Computed values

Q: What does r2SCAN+SOC give for Ga$_4$NP$_2$Sb (P3m1)?
A: The mean density of states in a window of roughly ±0.2 eV centred on E$_F$ is 0.087 states/eV per atom.

Task: estimate the r2SCAN+D3(BJ)-ATM result for Rb$_2$Li$_2$CaZnSe$_4$ (C222).
Answer: electron effective mass 0.33 m0

Q: What does DFT-LDA give for half-Heusler TiPtGe (F-43m) (at 3 GPa)?
A: The V/N is 16.6 Å^3/atom.

Q: What does GGA-PBEsol give for Al$_4$BP$_5$ (R3m) (remark: doubtful)?
A: The electron effective mass is 0.22 m0.

Q: What does r²SCAN give for RbAu$_2$PSe$_4$ (I222)?
A: The enthalpy of formation is -0.44 eV/atom.

Q: What does HSE give for MgSnO$_3$ (P2$_1$/m)?
A: The computed band-gap energy is 4.15 eV.
Measurements on MgSnO3 (phase not stated) find an optical gap of 3.38 eV (film, direct allowed, spray-deposited from 1:1 Mg:Sn solution, annealed at 500 C, Tauc plot).

Q: What does rev-vdW-DF2 give for RbK2LaBr6 (#146)?
A: The enthalpy of formation is -2.15 eV/atom.

Q: What does r²SCAN give for KPF$_6$ (R-3)?
A: The computed smallest direct gap is 8.595 eV.

Task: estimate the PBEsol+DMFT result for NiAl$_5$ (C2/m).
Answer: maximum long-time d-shell magnetic moment in the paramagnetic phase 0.041 μ_B, maximum instantaneous local moment of a d shell 0.999 μ_B and quasiparticle mass enhancement 1.081

Task: estimate the HSE result for Ba$_4$Po$_3$Te (Pm-3m).
Answer: computed band-gap energy 2.12 eV

Task: estimate the MACE-MPA-0 (machine-learned potential) result for NiGeF$_6$ (R-3) (remark: without LO-TO splitting).
Answer: highest phonon wavenumber at q = 0 (without LO–TO splitting) 620 cm-1

Q: What does r²SCAN give for ScAgAlSn (Pmmm) (lattice parameters set to ScAgGaSn values) (remark: without LO-TO splitting)?
A: The highest phonon wavenumber at q = 0 (without LO–TO splitting) is 275 cm-1.

Q: What does GGA-PBEsol give for Mn$_3$CoB$_2$ (Fmm2) (remark: doubtful: the cell and its end members may not have kept one structure)?
A: The mixing enthalpy with respect to I4/mcm Mn$_2$B and I4/mcm Co$_2$B is 42.37 meV/atom.

Q: What does r²SCAN give for Mg$_6$Al$_2$N (Fm-3m)?
A: The V/N is 18.1 Å^3/atom.

Task: estimate the optPBE-vdW result for MgHg$_2$Zn$_3$O$_6$ (P3m1).
Answer: V/N 14.1 Å^3/atom

Q: What does MACE-MPA-0 (machine-learned potential) give for Ag$_2$BiGaSe$_4$ (I-4)?
A: The minimum optical phonon frequency ω$_{min}$ at the Γ point (imaginary modes negative) is 14.39 cm-1.

Q: What does mTASK give for Au2Al2SSe3 (C2)?
A: The computed smallest direct gap is 3.520 eV.

Task: estimate the PET-OMat-S (machine-learned potential) result for ScRuCo$_2$C (P4/mmm) (biaxially strained by +2% in the (001) plane, cell otherwise fixed).
Answer: minimum optical phonon frequency ω$_{min}$ at the Γ point (imaginary modes negative) 143.6 cm-1

Q: What does rMS-RPBEl give for Be$_2$Cd$_3$STe$_4$ (R3m)?
A: The electron effective mass is 0.16 m0.

Q: What does GGA-PBEsol give for YPt$_2$NiB (P4/mmm)?
A: The mean density of states in a window of roughly ±0.2 eV centred on E$_F$ is 0.640 states/eV per atom.

Q: What does r2SCAN+rVV10 give for galena (PbS) (Fm-3m) (sheared by +1.5% between the [110] and [001] axes)?
A: The E(ε) − E(0) is 0.368 meV/atom and the shear stress is 0.301 GPa.

Q: What does HSE give for Y2O2Te (I4/mmm)?
A: The computed smallest direct gap is 3.123 eV.

Task: estimate the MACE-MPA-0 (machine-learned potential) result for PtCu$_6$Zn (P4/mmm).
Answer: C44 76.07 GPa, VRH Poisson's ratio 0.349, longitudinal sound velocity v$_l$ (polycrystalline) 4.392 km s⁻¹, transverse sound velocity v$_t$ of the polycrystalline aggregate 2.117 km s⁻¹ and Debye temperature from elastic constants 303.1 K

Q: What does r²SCAN give for Al3As2Sb (I-4m2)?
A: The cell parameter a is 4.136 angstrom, the c lattice constant is 17.51 angstrom, the crystallographic density D$_x$ is 3.908 g/cm^3, the mean nearest-neighbor separation is 2.509 angstrom, the d$_{min}$(Sb–first shell) is 2.626 angstrom and the maximum distance from Sb to its first-shell neighbors is 2.626 angstrom.

Q: What does GLLB-SC give for HgSe (P3$_2$21) (uniaxial strain ε = -1.5% along [1-100])?
A: The computed band-gap energy is 2.28 eV.
Measurements on unstrained HgSe (F-43m) find a band gap of 0.0 eV (zero-gap material).

Q: What does PBEsol+DMFT give for Ti$_4$N (Cmmm)?
A: The maximum long-time d-shell magnetic moment in the paramagnetic phase is 0.156 μ_B, the maximum instantaneous local moment of a d shell is 1.631 μ_B and the quasiparticle mass enhancement is 1.234.

Task: estimate the r²SCAN result for Lu3BiSb2O6 (C2/m).
Answer: crystallographic density D$_x$ 8.726 g/cm^3, mean nearest-neighbor separation 2.249 angstrom, c lattice constant 7.036 angstrom, conventional unit cell angle β 106.0 °, mean nearest-neighbour (NN) distance of bismuth for a coordination number of 2 2.355 angstrom and mean nearest-neighbour (NN) distance of antimony for a coordination number of 2 2.302 angstrom

Task: estimate the SevenNet-0 (machine-learned potential) result for YInS$_3$ (R3c).
Answer: V/N 24.4 Å^3/atom

Task: estimate the rSCAN result for PdCd$_2$ (I4/mcm).
Answer: V/N 19.8 Å^3/atom

Task: estimate the r²SCAN result for Sn$_3$Si$_2$C$_3$ (Fmm2).
Answer: V/N 17.6 Å^3/atom

Q: What does r²SCAN give for TaNi3 (Fmmm)?
A: The cell parameter a is 5.091 angstrom, the b lattice parameter is 5.095 angstrom, the c lattice constant is 7.421 angstrom, the crystallographic density D$_x$ is 12.32 g/cm^3, the mean nearest-neighbor separation is 2.546 angstrom and the mean nearest-neighbour (NN) distance of tantalum for a coordination number of 12 is 2.573 angstrom.

Task: estimate the r²SCAN result for CsRbK$_2$CdAs$_2$ (R3m).
Answer: V/N 42.5 Å^3/atom